DFT results

glassy silicon boron phosphorus oxide (Si0.64B0.21P0.15O1.97) by r2SCAN with HSE06's shift (remark: a learned potential made the glass) → theoretical optical band gap (Tauc) 8.04 eV, index of refraction at 633 nm 1.467
amorphous Ge40S48Se12 by r2SCAN with HSE06's shift (remark: a learned potential made the glass; this method failed a lab check: Tauc gap, between like materials) → theoretical optical band gap (Tauc) 1.61 eV
glassy zirconium bismuth titanium oxide (Zr0.5Bi0.31Ti0.19O1.845) by r2SCAN with HSE06's shift (remark: a learned potential made the glass) → theoretical optical band gap (Tauc) 3.88 eV, index of refraction at 633 nm 2.302
glassy zirconium tungsten hafnium tellurium oxide (Zr0.5W0.29Hf0.12Te0.09O2.29) by r2SCAN with HSE06's shift (remark: a learned potential made the glass) → theoretical optical band gap (Tauc) 4.33 eV, index of refraction at 633 nm 2.010